* pristine (100) surface of TiN, WF6 adsorbed on a full inhibitor layer of bis(dimethylamino)dimethylsilane (bound by SiMe2(NMe2)2 → SiC4H12N* + C2H6N*; 1.1 per nm²), less one molecule per cell,, 1.78 nm² cell: transition-state theory on r2SCAN+rVV10 (remark: not checked against measurements; its electronic state is in doubt; with estimated vibrations) Arrhenius activation energy of molecular desorption (400 °C) 3.92 eV, log10 of the prefactor of molecular desorption in s⁻¹ (400 °C) 17.9, log10 of the rate constant of molecular desorption in s⁻¹ (250 °C) -19.9, log10 of the rate constant of molecular desorption in s⁻¹ (400 °C) -11.5, log10 of the rate constant of molecular desorption in s⁻¹ (550 °C) -6.2